First-principles data

| compound | space group | system | theory | remark | result |
|---|---|---|---|---|---|
| cubic In₂O₃ | - | vacancy on the oxygen sublattice, net spin moment: 0 μB for charge +2, 1 μB for charge +1 | DD-r2SCAN | - | mass-weighted displacement ΔQ between charge states +2 and +1 2.65 amu^½ Å; maximum atomic displacement between charge states +2 and +1 0.13 Å |
| NH₂/NH-terminated amorphous Si₃N₄ (4.3 NH₂/nm², 4.3 NH/nm²) | - | bis(ethylcyclopentadienyl)ruthenium adsorbed on a full inhibitor layer of butyltrihydroxysilane (bound by Si(nBu)(OH)3 + NH2* → SiC4H11O3* + NH3; 3.4 per nm²), surface cell area 1.16 nm² | r2SCAN+rVV10 | not checked against measurements; one patch of a glass that a learned potential made; the slab has a lower form | molecular adsorption energy, E(surface + molecule) − E(surface) − E(molecule) -0.96 eV |
| surface reaction SiI₂CH₂CHCH₂_ads → CH₂CHCH₂_ads + SiI₂_ads at the Ni/Si-terminated (111) surface of NiSi | - | - | harmonic transition-state theory on rev-vdW-DF2 | this method missed its lab check on barriers; no saddle was found on the path | log₁₀ of the forward rate constant kf (s⁻¹) at 200 °C -0.7; log₁₀ of the forward rate constant kf (s⁻¹) at 300 °C 1.8; log₁₀ of the forward rate constant kf (s⁻¹) at 400 °C 3.6 |
| amorphous multicomponent oxide with In, Ga and Zn cations in a mole ratio of 1:1:2 | - | In atom (neighbours O at 2.06, 2.10, 2.31 and 2.32 Å; H at 1.72 Å; nearest metal Zn at 3.08 Å; 1.72 Å from the defect) at an O vacancy holding one H (charge +1; as H on metal; the missing O was bonded to 2 In and 2 Zn; nearest metals In at 1.9 Å, Zn at 2.5 Å, In at 2.6 Å, Zn at 3.0 Å and Zn at 3.4 Å) | HSE06 on r2SCAN geometries | such values missed their lab check, which had only other elements; a learned potential made the glass; the sign means little, as η is near 1 | indium-115 quadrupolar coupling C_Q -390 MHz; electric-field-gradient (EFG) asymmetry η 0.92 |
| gas-phase dissociative electron attachment e⁻ + InH2(NMe2) → InH(NMe2)⁻ + H | - | - | PBE0-D3(BJ)//ωB97X-D3(BJ) | not checked against measurements | thermodynamic threshold energy at 0 K 1.33 eV |
| In-Zn-O in the amorphous phase (In:Zn at. ratio 1:3) | - | Zn atom (neighbours O at 1.87, 1.94, 2.00 and 2.10 Å; nearest metal Zn at 2.83 Å; 3.14 Å from the defect) at interstitial H (charge 0; as H on metal; nearest metals Zn at 1.7 Å, Zn at 2.0 Å, Zn at 2.0 Å, Zn at 2.7 Å and Zn at 3.1 Å) | HSE06 on r2SCAN geometries | a learned potential made the glass; the structure isn't a minimum in HSE06; the isotropic part lacks core polarization; this form is never the stable one in HSE06 | a_iso(⁶⁷Zn) -5.7 MHz; principal ⁶⁷Zn hyperfine coupling constant of smallest magnitude -5.1 MHz; intermediate-magnitude principal value of the ⁶⁷Zn hyperfine tensor -5.7 MHz; ⁶⁷Zn hyperfine tensor eigenvalue of greatest magnitude -6.2 MHz |
| SiH₂(ads) → SiH(ads) + H(ads) on Si-terminated NbSi₂(101̄2) | - | - | harmonic transition-state theory on optB88-vdW//rev-vdW-DF2 | the same calculation in rev-vdW-DF2 missed its lab check on barriers | log₁₀ of the forward rate constant kf (s⁻¹) at 200 °C 13.0; log₁₀ of the forward rate constant kf (s⁻¹) at 300 °C 13.1; log₁₀ of the forward rate constant kf (s⁻¹) at 400 °C 13.1; log₁₀(k_−1/s⁻¹), reverse step, per site with θ = 1 for each reacting adsorbate, T = 300 °C 9.6 |
| Lu₆MoSb₂ | P6̄2m, #189 | r²SCAN geometry | r2SCAN + Boltzmann transport with a constant relaxation time | this method missed its lab check on Hall coefficients for a constant mean free path; without dispersion, so weakly bound layers or chains may lie too far apart; a component's sign depends on the scattering that is assumed; so anisotropic that a polycrystal's value can lie far from the mean | ordinary Hall coefficient for B ∥ a and ωcτ ≪ 1 at 295 K (RH < 0 for electrons) -131 ×10⁻¹⁰ m³/C; initial slope dρ_H/dB of the ordinary Hall resistivity at 295 K for B ∥ c (negative if electron-like) -18.3 ×10⁻¹⁰ m³/C; orientation-averaged normal Hall coefficient at 295 K (low field, negative for n-type conduction) -93.2 ×10⁻¹⁰ m³/C |
| pair of neutral Cr and Ir atoms in vacuum | - | lowest potential curve found, separated-atom asymptote set to zero | scalar-relativistic MP2 | not checked against measurements | E_int at R = 0.4 Å 4616.1 eV; E_int at R = 0.45 Å 3225.6 eV; E_int at R = 0.5 Å 2319.1 eV; E_int at R = 0.6 Å 1263.4 eV; E_int at R = 0.7 Å 697.5 eV; E_int at R = 0.8 Å 391.8 eV |
| free-standing θ-Al₂O₃(100) slab (C2/m) with 6 cation layers | - | 11.8 × 2.9 × 5.6 Å cell setting, 2×1 lateral supercell, uptake of 3 HF per 33 Å² of each surface | one-shot HSE06 on r2SCAN+rVV10 orbitals and geometries | not checked against measurements | E_surf (mean of both faces, relative to the crystal and free HF at 0 K) -0.7 J m⁻²; E − E(bulk R3̄c corundum + free HF) at 0 K -65.8 meV per cation; energy of the crystal that it was cut from relative to the bulk α (corundum, R-3c) phase 45.1 meV per cation; ΔE_ads per HF vs. the bare slab (exothermic if negative) -0.902 eV |
| amorphous HfO2 with 6.7 OH per nm² | - | reaction O-H* + Hf(NMe2)4 → O-Hf(NMe2)3* + HNMe2 (Hf(NMe2)4 = tetrakis(dimethylamido)hafnium) at a full inhibitor layer of methoxytrimethylsilane (bound by SiMe3(OMe) + H* → SiC3H9* + CH4O; 2.5 per nm²), 1.19 nm² cell | HSE06-D3(BJ)//r2SCAN+rVV10 | not checked against measurements; a surface atom is drawn up, over an unknown barrier; one patch of a glass that a learned potential made | ΔE_rxn (separated reactants → adsorbed products) -0.51 eV; reaction energy from the separated reactants to the separated products -0.20 eV |
| first intermediate in the aqueous cleavage of the Si-N bond of SiF2-NH in the ring SiF2NH(SiH2NH)2 (a cluster model of silicon nitride) by OH⁻ | - | 3 further explicit waters, etchant at 1 mol/L, associative path; at this point: adduct | ωB97M-V/SMD//B3LYP-D4 | - | Si-N Wiberg bond order (bond to the leaving group) 0.74; charge of the central Si in Knizia's intrinsic atomic orbital scheme 1.85 e; leaving N atom charge (IAO) -1.19 e; Si-O WBO (newly formed bond) 0.69 |
| pair of neutral Si and Au atoms in vacuum | - | lowest potential curve found, separated-atom asymptote set to zero | scalar-relativistic ωB97M-V | not checked against measurements | E_int at R = 0.25 Å 10294.8 eV; E_int at R = 0.3 Å 6593.6 eV; E_int at R = 0.35 Å 4438.4 eV; E_int at R = 0.4 Å 3092.5 eV; E_int at R = 0.45 Å 2199.6 eV; E_int at R = 0.5 Å 1592.4 eV |
| Ir | Fm3̄m, #225 | one nitrogen atom captured by a single vacancy, N at a site neighboring 3 Ir | RPBE on rescaled r2SCAN geometries | not checked against measurements | binding energy Eb between the vacancy and the N interstitial (zero-point vibrations omitted, positive if binding is favourable) 0.75 eV; Eb(N–vacancy) for interstitial N (positive = bound, incl. r²SCAN ZPE) 0.79 eV |
| the reaction Al(CH3CH(CH2)CH3)2* + TaBr5* → Al(CH3CH(CH2)CH3)2Br* + TaBr4* on Al-terminated Al3Ta(110) | - | - | rev-vdW-DF2 | - | stretched Ta-Br bond length in the TS geometry (bond breaking) 2.96 Å; Al-Br separation at the saddle point for the nascent bond 3.95 Å; transition-state imaginary-mode wavenumber with immobile slab atoms, sign dropped 12 cm-1; net charge on the adsorbate at the saddle point (Bader partitioning) -2.54 e; zero-point vibrational energy correction to the forward reaction barrier 0.00 eV |
| amorphous TiO₂ surface bearing 4.1 OH groups per nm² | - | reaction O-H* + RuCp2 → O-Ru(C5H5)* + CpH (RuCp2 = bis(cyclopentadienyl)ruthenium), 1.46 nm² surface unit cell, gas-phase pressure of 10 Pa | transition-state theory on rev-vdW-DF2//r2SCAN+rVV10 | this method missed its lab check on sticking probabilities; one patch of a glass that a learned potential made | Arrhenius activation energy of the reaction from the adsorbed state at 250 °C 1.52 eV; log10(k/s⁻¹) from the adsorbed state at 250 °C -3.0; log kb (base 10, backward reaction, s⁻¹) at 250 °C 12.5; log10 of the reaction probability at 250 °C -11.6 |